DFT results

TaAu<sub>5</sub> [P4/mmm], -1.5% uniaxial strain along [100]
functional: GGA-PBEsol
density of states within about 0.2 eV of the Fermi level: 0.461 states/eV per atom
energy relative to the unstrained cell: 1.196 meV/atom
uniaxial stress, positive in tension: -1.421 GPa

FeNb<sub>2</sub>TeS<sub>5</sub> [Cm]
functional: r2SCAN+rVV10
density of states within about 0.2 eV of the Fermi level: 0.173 states/eV per atom
largest spin moment on one atom: 2.516 μB

Ir<sub>2</sub>Ge<sub>3</sub> [C2/c]
functional: optB88-vdW
density of states within about 0.2 eV of the Fermi level: 0.258 states/eV per atom

URhGa<sub>5</sub> [P4/mmm]
functional: HSEsol
density of states within about 0.2 eV of the Fermi level: 0.314 states/eV per atom

Fe<sub>2</sub>Mn [P-3m1]
functional: r²SCAN
density of states within about 0.2 eV of the Fermi level: 0.701 states/eV per atom
mean Fermi velocity: 3.526 10⁵ m/s
spin polarisation near the Fermi level: -60.12 %
largest spin moment on one atom: 3.629 μB

FePt<sub>6</sub>Ni [P4/mmm], -2% biaxial strain in the (001) plane
functional: WC
density of states within about 0.2 eV of the Fermi level: 1.113 states/eV per atom
largest spin moment on one atom: 3.126 μB

ordered InAs<sub>0.4</sub>Sb<sub>0.6</sub> [Immm], on the lattice of In5P2Sb3
functional: GGA-PBEsol
density of states within about 0.2 eV of the Fermi level: 0.532 states/eV per atom

Fe<sub>2</sub>Rh<sub>4</sub>InGa [P4/mmm]
functional: DFT-LDA
density of states within about 0.2 eV of the Fermi level: 0.796 states/eV per atom
spin polarisation near the Fermi level: -70.29 %
largest spin moment on one atom: 3.086 μB

PrMo<sub>2</sub>Si<sub>2</sub>C [P4/mmm], -0.75% biaxial strain in the (001) plane
functional: WC
density of states within about 0.2 eV of the Fermi level: 0.528 states/eV per atom

Sc2SbSe [R-3m]
functional: GGA-PBEsol
density of states within about 0.2 eV of the Fermi level: 0.482 states/eV per atom
mean Fermi velocity: 4.838 10⁵ m/s
shear modulus (Hill average): 45.85 GPa
Young's modulus (Hill average): 115.3 GPa
elastic constant C11: 133.1 GPa
elastic constant C12: 39.28 GPa

CaLaAl4 [F-43m]
functional: mBEEF
density of states within about 0.2 eV of the Fermi level: 0.658 states/eV per atom

YFeC<sub>2</sub> [Cc]
functional: GGA-PBEsol
density of states within about 0.2 eV of the Fermi level: 0.553 states/eV per atom

Ti2Co4AgIr [P4/mmm]
functional: r2SCAN+rVV10
density of states within about 0.2 eV of the Fermi level: 0.894 states/eV per atom

Y<sub>3</sub>PtAg<sub>2</sub> [P4/mmm]
functional: AM05
density of states within about 0.2 eV of the Fermi level: 0.760 states/eV per atom

SrTl<sub>2</sub>As<sub>2</sub> [R-3m]
functional: r²SCAN
density of states within about 0.2 eV of the Fermi level: 0.051 states/eV per atom

UAg<sub>2</sub>Si<sub>2</sub> [I4/mmm]
functional: GGA-PBEsol
density of states within about 0.2 eV of the Fermi level: 1.468 states/eV per atom
spin polarisation near the Fermi level: 74.02 %
shear modulus (Hill average): 56.73 GPa
Young's modulus (Hill average): 147.9 GPa
elastic constant C11: 180.5 GPa
elastic constant C12: 87.39 GPa